With r2SCAN+rVV10, we obtain for rhombohedral Ca2PbSnTe4 (R-3m, #166) (temperature: 300) a lattice thermal conductivity in its best direction at 300 K by the Boltzmann equation in r2SCAN of 1.64 W/(m K), a mean lattice thermal conductivity with one isotope of each element at 300 K by the Boltzmann equation in r2SCAN of 1.62 W/(m K), a share of the heat-carrying phonons' scattering that is by four-phonon collisions at 300 K by the Boltzmann equation in r2SCAN of 16.0 %, a free path beyond which half of the heat is carried at 300 K by the Boltzmann equation in r2SCAN of 20.3 nm, a lattice thermal conductivity along a at 300 K by the Boltzmann equation in r2SCAN of 1.64 W/(m K) and a lattice thermal conductivity along b at 300 K by the Boltzmann equation in r2SCAN of 1.64 W/(m K).

With DFT-r2SCAN, we obtain for perovskite lanthanum indium oxide a lattice thermal conductivity in its best direction at 300 K by the Boltzmann equation in r2SCAN of 3.94 W/(m K).

Calculations on B1 scandium(III) nitride with DFT-r2SCAN yield a lattice thermal conductivity in its best direction at 300 K by the Boltzmann equation in r2SCAN of 39.35 W/(m K).

With r2SCAN+rVV10, we obtain for ZrGe2O6 (P42/mnm) (temperature: 300, grain: 20) a lattice thermal conductivity in its best direction at 300 K by the Boltzmann equation in r2SCAN of 11.37 W/(m K), a mean lattice thermal conductivity with one isotope of each element at 300 K by the Boltzmann equation in r2SCAN of 10.07 W/(m K), a share of the heat-carrying phonons' scattering that is by four-phonon collisions at 300 K by the Boltzmann equation in r2SCAN of 3.8 %, a free path beyond which half of the heat is carried at 300 K by the Boltzmann equation in r2SCAN of 14.2 nm, a lattice thermal conductivity along a at 300 K by the Boltzmann equation in r2SCAN of 9.15 W/(m K) and a lattice thermal conductivity along b at 300 K by the Boltzmann equation in r2SCAN of 9.15 W/(m K).

With DFT-r2SCAN, we obtain for Bi2MgTiO6 (R3) a lattice thermal conductivity in its best direction at 300 K by the Boltzmann equation in r2SCAN of 2.50 W/(m K).

Calculations on trigonal Ag2InGaO4 (P-3m1, #164) with DFT-r2SCAN yield a lattice thermal conductivity in its best direction at 300 K by the Boltzmann equation in r2SCAN of 17.68 W/(m K).

Calculations on CuTaO3 (C2/m) with DFT-r2SCAN yield a lattice thermal conductivity in its best direction at 300 K by the Boltzmann equation in r2SCAN of 5.03 W/(m K).

With DFT-r2SCAN, we obtain for Zn2GeS4 (I-4) (temperature: 300) a lattice thermal conductivity in its best direction at 300 K by the Boltzmann equation in r2SCAN of 11.48 W/(m K), a mean lattice thermal conductivity with one isotope of each element at 300 K by the Boltzmann equation in r2SCAN of 11.65 W/(m K), a share of the heat-carrying phonons' scattering that is by four-phonon collisions at 300 K by the Boltzmann equation in r2SCAN of 6.5 %, a free path beyond which half of the heat is carried at 300 K by the Boltzmann equation in r2SCAN of 148.3 nm, a lattice thermal conductivity along a at 300 K by the Boltzmann equation in r2SCAN of 11.48 W/(m K) and a lattice thermal conductivity along b at 300 K by the Boltzmann equation in r2SCAN of 11.48 W/(m K).

Calculations on Sc2Se2S (Fddd) (temperature: 300) with DFT-r2SCAN yield a lattice thermal conductivity in its best direction at 300 K by the Boltzmann equation in r2SCAN of 4.44 W/(m K), a mean lattice thermal conductivity with one isotope of each element at 300 K by the Boltzmann equation in r2SCAN of 4.28 W/(m K), a share of the heat-carrying phonons' scattering that is by four-phonon collisions at 300 K by the Boltzmann equation in r2SCAN of 3.9 %, a free path beyond which half of the heat is carried at 300 K by the Boltzmann equation in r2SCAN of 48.8 nm, a lattice thermal conductivity along a at 300 K by the Boltzmann equation in r2SCAN of 4.22 W/(m K) and a lattice thermal conductivity along b at 300 K by the Boltzmann equation in r2SCAN of 4.44 W/(m K).

Calculations on monoclinic Al4SiO8 (C2/m, #12) with DFT-r2SCAN yield a lattice thermal conductivity in its best direction at 300 K by the Boltzmann equation in r2SCAN of 41.43 W/(m K).

With DFT-r2SCAN, we obtain for RbCu2TaTe4 (Ama2) a lattice thermal conductivity in its best direction at 300 K by the Boltzmann equation in r2SCAN of 0.48 W/(m K).

Calculations on tetragonal Ga4SnSb2S (I-42m, #121) with r2SCAN+rVV10 yield a lattice thermal conductivity in its best direction at 300 K by the Boltzmann equation in r2SCAN of 9.90 W/(m K).

In experiments on FeSi (P213), the thermal conductivity is 10.1 W/(m K) (293 K). Calculations on ε-FeSi (P213) (temperature: 300) with DFT-r2SCAN yield a lattice thermal conductivity in its best direction at 300 K by the Boltzmann equation in r2SCAN of 28.43 W/(m K), a mean lattice thermal conductivity with one isotope of each element at 300 K by the Boltzmann equation in r2SCAN of 29.28 W/(m K), a share of the heat-carrying phonons' scattering that is by four-phonon collisions at 300 K by the Boltzmann equation in r2SCAN of 3.2 %, a free path beyond which half of the heat is carried at 300 K by the Boltzmann equation in r2SCAN of 43.1 nm, a lattice thermal conductivity along a at 300 K by the Boltzmann equation in r2SCAN of 28.43 W/(m K) and a lattice thermal conductivity along b at 300 K by the Boltzmann equation in r2SCAN of 28.43 W/(m K).

Calculations on orthorhombic Mg2GeSiN4 (Pmn21, #31) with DFT-r2SCAN yield a lattice thermal conductivity in its best direction at 300 K by the Boltzmann equation in r2SCAN of 74.98 W/(m K).

With DFT-r2SCAN, we obtain for orthorhombic Cd2ZnO3 (Imm2, #44) a lattice thermal conductivity in its best direction at 300 K by the Boltzmann equation in r2SCAN of 12.37 W/(m K).

Calculations on monoclinic In2Te2S (Cc, #9) with r2SCAN+rVV10 yield a lattice thermal conductivity in its best direction at 300 K by the Boltzmann equation in r2SCAN of 2.82 W/(m K).

With r2SCAN+rVV10, we obtain for tetragonal MgCdGe2P4 (I-4, #82) a lattice thermal conductivity in its best direction at 300 K by the Boltzmann equation in r2SCAN of 13.85 W/(m K).

Calculations on tetragonal Al2GeS (I-42d, #122) with DFT-r2SCAN yield a lattice thermal conductivity in its best direction at 300 K by the Boltzmann equation in r2SCAN of 17.39 W/(m K).

Calculations on trigonal Sr3Al3NbSi2O14 (P321, #150) with DFT-r2SCAN yield a lattice thermal conductivity in its best direction at 300 K by the Boltzmann equation in r2SCAN of 3.69 W/(m K).

With DFT-r2SCAN, we obtain for chalcopyrite silver aluminum diselenide a lattice thermal conductivity in its best direction at 300 K by the Boltzmann equation in r2SCAN of 0.92 W/(m K) and a rise in the lattice thermal conductivity in r2SCAN at 300 K with one isotope of each element of 0.5 %.

With DFT-r2SCAN, we obtain for monoclinic LuMoO4 (P2/c, #13) (temperature: 300) (remark: without scattering by spins) a lattice thermal conductivity in its best direction at 300 K by the Boltzmann equation in r2SCAN of 7.07 W/(m K), a mean lattice thermal conductivity with one isotope of each element at 300 K by the Boltzmann equation in r2SCAN of 6.15 W/(m K), a lattice thermal conductivity along a at 300 K by the Boltzmann equation in r2SCAN of 6.52 W/(m K), a lattice thermal conductivity along b at 300 K by the Boltzmann equation in r2SCAN of 4.92 W/(m K) and a lattice thermal conductivity along c at 300 K by the Boltzmann equation in r2SCAN of 6.89 W/(m K).

Calculations on hexagonal lithium borocarbide (LiBC) (P63/mmc, #194) with DFT-r2SCAN yield a lattice thermal conductivity in its best direction at 300 K by the Boltzmann equation in r2SCAN of 129.17 W/(m K).

With DFT-r2SCAN, we obtain for trigonal Ti2SnO6 (P-31m, #162) a lattice thermal conductivity in its best direction at 300 K by the Boltzmann equation in r2SCAN of 8.40 W/(m K) and a rise in the lattice thermal conductivity in r2SCAN at 300 K with one isotope of each element of 0.69 %.

With DFT-r2SCAN, we obtain for SrTeO3 (R-3) a lattice thermal conductivity in its best direction at 300 K by the Boltzmann equation in r2SCAN of 1.03 W/(m K).